{"compound": "Bi1 Sc3 Te2", "space_group": "No. 63", "system": "spin-orbit: if heavy", "method": "the Boltzmann equation for a metal (on r2SCAN's electron-phonon coupling, with PBEsol's spin-orbit correction)", "ρph(300 K) from r2SCAN with any SOC correction [micro-ohm cm]": 31.39, "ρph(300 K) along the best-conducting direction (r2SCAN, SOC-corrected where applicable) [micro-ohm cm]": 22.43, "maximum-to-minimum directional resistivity ratio from r2SCAN with any spin-orbit coupling correction": 1.76, "electron mean free path λ at 300 K (r2SCAN, with any SOC correction) [nm]": 7.5, "τ_Drude(300 K) [fs]": 17.1, "300 K resistivity of 8-nm-wide square nanowires from r2SCAN, corrected for spin-orbit interaction where applicable [micro-ohm cm]": 39.0}
{"compound": "Mo13 Nb3", "space_group": "No. 166", "system": "spin-orbit: if heavy", "method": "phonons alone in r2SCAN, at 300 K", "ρph(300 K) from r2SCAN with any SOC correction [micro-ohm cm]": 5.88, "electron mean free path λ at 300 K (r2SCAN, with any SOC correction) [nm]": 15.8}
{"compound": "Al1 N1 Ti2", "space_group": "No. 194", "system": "spin-orbit: if heavy", "method": "phonons alone in r2SCAN, at 300 K", "ρph(300 K) from r2SCAN with any SOC correction [micro-ohm cm]": 17.92, "electron mean free path λ at 300 K (r2SCAN, with any SOC correction) [nm]": 8.3}
{"compound": "N3 Sc1 Zr2", "space_group": "No. 12", "system": "spin-orbit: if heavy", "method": "phonons alone in r2SCAN, at 300 K", "ρph(300 K) from r2SCAN with any SOC correction [micro-ohm cm]": 16.96, "electron mean free path λ at 300 K (r2SCAN, with any SOC correction) [nm]": 6.4}
{"compound": "La2 Rh3 Y2", "space_group": "No. 12", "system": "spin-orbit: if heavy", "method": "phonons alone in r2SCAN, at 300 K", "ρph(300 K) from r2SCAN with any SOC correction [micro-ohm cm]": 56.59, "electron mean free path λ at 300 K (r2SCAN, with any SOC correction) [nm]": 3.8}
{"compound": "Al5 Cu5 Sr2", "space_group": "No. 65", "system": "spin-orbit: if heavy", "method": "phonons alone in r2SCAN, at 300 K", "ρph(300 K) from r2SCAN with any SOC correction [micro-ohm cm]": 17.13, "electron mean free path λ at 300 K (r2SCAN, with any SOC correction) [nm]": 8.9}
{"compound": "Sr2PtGa", "space_group": "Amm2", "system": "spin-orbit: if heavy", "method": "the Boltzmann equation for a metal (on r2SCAN's electron-phonon coupling, with PBEsol's spin-orbit correction)", "ρph(300 K) from r2SCAN with any SOC correction [micro-ohm cm]": 32.57, "lowest principal resistivity ρ_min at 300 K (phonon scattering only) [micro-ohm cm]": 19.20, "electrical resistivity anisotropy ratio (max/min)": 4.89, "electron mean free path λ at 300 K (r2SCAN, with any SOC correction) [nm]": 6.9, "electron Drude lifetime τD at T = 300 K from r2SCAN, with spin–orbit correction if any [fs]": 11.2, "300 K resistivity of 8-nm-wide square nanowires from r2SCAN, corrected for spin-orbit interaction where applicable [micro-ohm cm]": 26.6}
{"compound": "Pt1 Sb1 Te1", "space_group": "No. 156", "system": "spin-orbit: if heavy", "method": "the Boltzmann equation for a metal (on r2SCAN's electron-phonon coupling, with PBEsol's spin-orbit correction)", "ρph(300 K) from r2SCAN with any SOC correction [micro-ohm cm]": 21.98, "lowest principal resistivity ρ_min at 300 K (phonon scattering only) [micro-ohm cm]": 18.79, "electrical resistivity anisotropy ratio (max/min)": 1.77, "electron mean free path λ at 300 K (r2SCAN, with any SOC correction) [nm]": 7.3, "electron Drude lifetime τD at T = 300 K from r2SCAN, with spin–orbit correction if any [fs]": 7.4, "300 K resistivity of 8-nm-wide square nanowires from r2SCAN, corrected for spin-orbit interaction where applicable [micro-ohm cm]": 33.9}
{"compound": "Hf4 N3", "space_group": "No. 166", "system": "spin-orbit: if heavy", "method": "the Boltzmann equation for a metal (on r2SCAN's electron-phonon coupling, with PBEsol's spin-orbit correction)", "ρph(300 K) from r2SCAN with any SOC correction [micro-ohm cm]": 35.96, "ρph(300 K) along the best-conducting direction (r2SCAN, SOC-corrected where applicable) [micro-ohm cm]": 28.16, "maximum-to-minimum directional resistivity ratio from r2SCAN with any spin-orbit coupling correction": 1.48, "electron mean free path λ at 300 K (r2SCAN, with any SOC correction) [nm]": 4.6, "τ_Drude(300 K) [fs]": 7.81, "300 K resistivity of 8-nm-wide square nanowires from r2SCAN, corrected for spin-orbit interaction where applicable [micro-ohm cm]": 44.4}
{"compound": "CrB-type niobium monoboride", "system": "spin-orbit: if heavy", "method": "phonons alone in r2SCAN, at 300 K", "ρph(300 K) from r2SCAN with any SOC correction [micro-ohm cm]": 9.65, "electron mean free path λ at 300 K (r2SCAN, with any SOC correction) [nm]": 16.2}
{"compound": "Ba2 Cu2 Na3", "space_group": "No. 166", "system": "spin-orbit: if heavy", "method": "phonons alone in r2SCAN, at 300 K", "ρph(300 K) from r2SCAN with any SOC correction [micro-ohm cm]": 46.95, "electron mean free path λ at 300 K (r2SCAN, with any SOC correction) [nm]": 6.8}
{"compound": "Cu4 Si2 Y1", "space_group": "No. 136", "system": "spin-orbit: if heavy", "method": "phonons alone in r2SCAN, at 300 K", "ρph(300 K) from r2SCAN with any SOC correction [micro-ohm cm]": 19.19, "electron mean free path λ at 300 K (r2SCAN, with any SOC correction) [nm]": 9.1}
{"compound": "Cu2 Pt1 Sc1", "space_group": "No. 139", "system": "spin-orbit: if heavy", "method": "the Boltzmann equation for a metal (on r2SCAN's electron-phonon coupling, with PBEsol's spin-orbit correction)", "ρph(300 K) from r2SCAN with any SOC correction [micro-ohm cm]": 10.97, "ρph(300 K) along the best-conducting direction (r2SCAN, SOC-corrected where applicable) [micro-ohm cm]": 9.95, "maximum-to-minimum directional resistivity ratio from r2SCAN with any spin-orbit coupling correction": 1.39, "electron mean free path λ at 300 K (r2SCAN, with any SOC correction) [nm]": 13.5, "electron Drude lifetime τD at T = 300 K from r2SCAN, with spin–orbit correction if any [fs]": 17.8, "300 K resistivity of 8-nm-wide square nanowires from r2SCAN, corrected for spin-orbit interaction where applicable [micro-ohm cm]": 18.5}
{"compound": "Ba1 Ga2 Rh2", "space_group": "No. 139", "system": "spin-orbit: if heavy", "method": "phonons alone in r2SCAN, at 300 K", "ρph(300 K) from r2SCAN with any SOC correction [micro-ohm cm]": 23.20, "electron mean free path λ at 300 K (r2SCAN, with any SOC correction) [nm]": 6.2}
{"compound": "Ba1 Cu2 Ge1", "space_group": "No. 166", "system": "spin-orbit: if heavy", "method": "phonons alone in r2SCAN, at 300 K", "ρph(300 K) from r2SCAN with any SOC correction [micro-ohm cm]": 35.35, "electron mean free path λ at 300 K (r2SCAN, with any SOC correction) [nm]": 5.5}
{"compound": "Pr2C2H", "space_group": "No. 11", "system": "spin-orbit: if heavy", "method": "phonons alone in r2SCAN, at 300 K", "ρph(300 K) from r2SCAN with any SOC correction [micro-ohm cm]": 39.79, "electron mean free path λ at 300 K (r2SCAN, with any SOC correction) [nm]": 4.9}
{"compound": "Se2 Si1 Y3", "space_group": "No. 71", "system": "spin-orbit: if heavy", "method": "phonons alone in r2SCAN, at 300 K", "ρph(300 K) from r2SCAN with any SOC correction [micro-ohm cm]": 19.38, "electron mean free path λ at 300 K (r2SCAN, with any SOC correction) [nm]": 11.9}
{"compound": "C1 Hf6", "space_group": "No. 164", "system": "spin-orbit: if heavy", "method": "the Boltzmann equation for a metal (on r2SCAN's electron-phonon coupling, with PBEsol's spin-orbit correction)", "ρph(300 K) from r2SCAN with any SOC correction [micro-ohm cm]": 40.06, "lowest principal resistivity ρ_min at 300 K (phonon scattering only) [micro-ohm cm]": 29.33, "electrical resistivity anisotropy ratio (max/min)": 5.08, "electron mean free path λ at 300 K (r2SCAN, with any SOC correction) [nm]": 4.8, "electron Drude lifetime τD at T = 300 K from r2SCAN, with spin–orbit correction if any [fs]": 11.3, "300 K resistivity of 8-nm-wide square nanowires from r2SCAN, corrected for spin-orbit interaction where applicable [micro-ohm cm]": 40.6}
{"compound": "rock-salt YS", "space_group": "Fm-3m", "system": "spin-orbit: if heavy", "method": "phonons alone in r2SCAN, at 300 K", "ρph(300 K) from r2SCAN with any SOC correction [micro-ohm cm]": 23.49, "electron mean free path λ at 300 K (r2SCAN, with any SOC correction) [nm]": 4.3}
{"compound": "CaCu3Zn2", "space_group": "Cmmm", "system": "spin-orbit: if heavy", "method": "phonons alone in r2SCAN, at 300 K", "ρph(300 K) from r2SCAN with any SOC correction [micro-ohm cm]": 8.41, "electron mean free path λ (300 K) [nm]": 11.5}
{"compound": "Re1 Si1 Zr1", "space_group": "No. 189", "system": "spin-orbit: if heavy", "method": "the Boltzmann equation for a metal (on r2SCAN's electron-phonon coupling, with PBEsol's spin-orbit correction)", "ρph(300 K) from r2SCAN with any SOC correction [micro-ohm cm]": 60.20, "ρph(300 K) along the best-conducting direction (r2SCAN, SOC-corrected where applicable) [micro-ohm cm]": 30.29, "maximum-to-minimum directional resistivity ratio from r2SCAN with any spin-orbit coupling correction": 3.93, "electron mean free path λ at 300 K (r2SCAN, with any SOC correction) [nm]": 6.3, "electron Drude lifetime τD at T = 300 K from r2SCAN, with spin–orbit correction if any [fs]": 17.3, "300 K resistivity of 8-nm-wide square nanowires from r2SCAN, corrected for spin-orbit interaction where applicable [micro-ohm cm]": 40.6}
{"compound": "SrMgAg2", "space_group": "Pna21", "system": "spin-orbit: if heavy", "method": "phonons alone in r2SCAN, at 300 K", "ρph(300 K) from r2SCAN with any SOC correction [micro-ohm cm]": 22.07, "electron mean free path λ at 300 K (r2SCAN, with any SOC correction) [nm]": 8.6}
{"compound": "ullmannite-type PdSbTe", "system": "spin-orbit: if heavy", "method": "the Boltzmann equation for a metal (on r2SCAN's electron-phonon coupling, with PBEsol's spin-orbit correction)", "ρph(300 K) from r2SCAN with any SOC correction [micro-ohm cm]": 32.46, "lowest principal resistivity ρ_min at 300 K (phonon scattering only) [micro-ohm cm]": 32.46, "electrical resistivity anisotropy ratio (max/min)": 1.00, "electron mean free path λ at 300 K (r2SCAN, with any SOC correction) [nm]": 7.3, "electron Drude lifetime τD at T = 300 K from r2SCAN, with spin–orbit correction if any [fs]": 11.7, "300 K resistivity of 8-nm-wide square nanowires from r2SCAN, corrected for spin-orbit interaction where applicable [micro-ohm cm]": 65.2}
{"compound": "Mg2 Ru1 Si1", "space_group": "No. 194", "system": "spin-orbit: if heavy", "method": "phonons alone in r2SCAN, at 300 K", "ρph(300 K) from r2SCAN with any SOC correction [micro-ohm cm]": 38.74, "electron mean free path λ at 300 K (r2SCAN, with any SOC correction) [nm]": 3.2}